Computed values

The (100) surface of Zr2MoGe2 (P4/mbm) (13.6 Å film) was studied in rev-vdW-DF2, where its D(E) averaged from about 0.2 eV below to about 0.2 eV above EF equals 0.714 states/eV per atom.
The neutral Zr vacancy (VZr) in a sheet of ordered Zr₀.₇₅Ti₀.₂₅S₂ (36-atom cell, chemical potentials of the pure elements) was studied in DFT (r2SCAN), where its E_f equals 7.0 eV.
Within MS0, orthorhombic ZrSrO₃ (Pnma) is found to have a conduction-band effective mass of 0.69 m₀.
a Ga₃CuIr₄(100) slab (I4/mmm) (thickness t = 10.6 Å) was studied in PET-OMat-S (machine-learned potential), where its surface energy σ equals 1.6 J m-2.
The (010) surface of PtCu2Al (C2/m) (6.9 Å film) was studied in DFT (PBEsol) (remark: doubtful), where its D(E) averaged from about 0.2 eV below to about 0.2 eV above EF equals 0.435 states/eV per atom.
Sc3Zr2N4 (R-3m) was studied in DFT (r2SCAN), where its V/N equals 13 Å³/atom.
Within CAM-B3LYP, VTi₂O₅ (C2/c) is found to have a calculated max. energy gap near EF of 3.071 eV, a calculated energy separation between the highest filled and lowest empty states of 3.071 eV and a max. atomic spin moment ms of 2.211 μB.
an ordered Sn₀.₂₅Si₀.₇₅(100) slab (Pmmn) (hydrogen-terminated film, 6.0 Å thick) was studied in DFT (r2SCAN), where its IP equals 5.0 eV.
Hg substituting for In in InGaSb2 (C222) (1 in 8) was studied in DFT (r2SCAN), where its cell parameter a equals 3.231 angstrom, its length of lattice vector b equals 7.884 angstrom, its lattice parameter c equals 8.012 angstrom, its avg. dopant–NN distance (6 neighbors) equals 3.077 angstrom and its relative change in volume per atom equals -0.294 %.
A Te dopant on a Sb site (TeSb) in InCa₃NSb₂ (Immm) (1 out of 10) was studied in HISS, where its D(E) averaged from about 0.4 eV below to about 0.4 eV above EF equals 0.086 states/eV per atom.
Within hybrid DFT (HSE06), a Nb dopant on a Mo site (NbMo) in InMoF₆ (R3̄) (1 out of 4) is found to have a cell parameter a of 5.527 angstrom, a lattice parameter c of 14.41 angstrom, an avg. dopant–NN distance (6 neighbors) of 2.078 angstrom and a relative change in volume per atom of 0.974 %.
An Al dopant on a Co site (AlCo) (site 3 of 4) in Co₇Fe (P6̄m2) (14.3% Al-doped) was studied in r2SCAN+SOC, where its D(E) averaged from about 0.4 eV below to about 0.4 eV above EF equals 0.753 states/eV per atom, its net spin magnetization integrated over the cell equals 13.14 μB, its max. atomic spin moment ms equals 2.826 μB and its largest magnitude of the atomic orbital moment μL equals 0.084 μB.
Within DFT (PBEsol), CrTaC2 (P4/mmm) is found to have an E_f of -0.2 eV per atom.
Hf2Co4Ga3 (C2/m) was studied in WC (remark: doubtful: it includes the strain energy of another functional's geometry), where its E_f equals -0.4 eV per atom.
A Sr dopant on an Y site (SrY) (site 2 of 4) in InSc₃Y₄N₈ (Imm2) (1 out of 8) was studied in hybrid DFT (HSE06) (remark: doubtful: the cells may differ in a second way, such as a distortion that only some of them made, so their differences needn't come from the stated change), where its calculated max. energy gap near EF equals 1.415 eV and its calculated energy separation between the highest filled and lowest empty states equals 0.000 eV.
a Ga₂In₂N₃As(112̄0) slab (R3m) (thickness t = 8.9 Å) was studied in mBEEF, where its conduction band minimum below the vacuum level equals 4.8 eV.
Within rSCAN, a SnV(001) slab (I4/mmm) (thickness t = 22.3 Å) is found to have a calculated band gap of 0.0 eV.
An As dopant on a Si site (AsSi) (site 3 of 3) in ordered Sn₀.₃₇₅Si₀.₆₂₅ (Fmm2) (1 out of 20) was studied in optB88-vdW, where its calculated energy separation between the highest filled and lowest empty states equals 0.000 eV.
Within hybrid DFT (HSE06), a Se dopant on a Cl site (SeCl) in RuAgKCl₆ (P312) (5.56% Se-doped) is found to have a calculated energy separation between the highest filled and lowest empty states of 0.846 eV, a net spin magnetization integrated over the cell of 5 μB and a max. atomic spin moment ms of 1.546 μB.
Within DFT (r2SCAN), neutral interstitial Ir (Irᵢ) in Ir₃Sc₅ (P1̄) (supercell of 32 atoms) is found to have a D(E) averaged from about 0.4 eV below to about 0.4 eV above EF of 0.588 states/eV per atom.
A freestanding sheet of As₂Se₃ was studied in DFT-LDA, where its IP equals 5.4 eV.
an InNbZr₂(110) slab (P4/mmm) (thickness t = 12.4 Å) was studied in r2SCAN+D3(BJ), where its surface energy σ equals 2.0 J m-2.
Within DFT (PBEsol), a Ca dopant on a Sr site (CaSr) in AgSrSi (P6₃/mmc) (1 out of 8) is found to have a substitutional energy of 0.1 eV.
A S dopant on a Se site (SSe) in a sheet of CrSeBr (1 out of 12) was studied in HISS, where its conduction band minimum below the vacuum level equals 5.2 eV.
Within hybrid DFT (HSE06), diamond-cubic Ge (Fd-3m) is found to have a calculated max. energy gap near EF of 0.924 eV and a calculated energy separation between the highest filled and lowest empty states of 0.924 eV.
InCu₅ (Cmmm) was studied in PET-OMAD-S (machine-learned potential), where its E_f equals 0.0 eV per atom.
Sn₃RhCa₃ (C2/m) was studied in DFT (PBEsol), where its D(E) averaged from about 0.4 eV below to about 0.4 eV above EF equals 0.463 states/eV per atom, its isotropic shear modulus μ (Hill approximation) equals 25.49 GPa, its E_VRH equals 65.94 GPa, its Poisson's ratio (Voigt–Reuss–Hill average) equals 0.294, its longitudinal wave speed cL in a polycrystal equals 4.064 km s⁻¹ and its transverse elastic wave velocity in the polycrystal equals 2.197 km s⁻¹.
Within DFT (r2SCAN), an Au dopant on a Co site (AuCo) (next to 6 Co and 6 Ru) in Co₂IrRu₂ (R3m) (12.5% Au-doped) is found to have a D(E) averaged from about 0.4 eV below to about 0.4 eV above EF of 1.095 states/eV per atom, a near-EF spin polarization of -16.06 %, a net spin magnetization integrated over the cell of 16.79 μB and a max. atomic spin moment ms of 2.015 μB.
a CoNbP(010) slab (Pnma) (thickness t = 3.6 Å) was studied in PET-MAD-S 1.6 (machine-learned potential), where its surface energy σ equals 2.6 J m-2.
CaCsN₃O₆ (R3) was studied in r2SCANh, where its calculated max. energy gap near EF equals 4.171 eV and its calculated energy separation between the highest filled and lowest empty states equals 4.171 eV.
The neutral O vacancy (VO) (next to 3 Cd, 1 Mg and 2 Zn) in ZnCd₂MgO₄ (P2/m) (supercell of 32 atoms) was studied in r2SCAN+D3(BJ), where its calculated max. energy gap near EF equals 1.359 eV and its calculated energy separation between the highest filled and lowest empty states equals 1.359 eV.
Within EAM (force field), Al₆W₄Ta (Amm2) is found to have a max. Γ phonon freq. (computed cell) of 304.2 cm-1.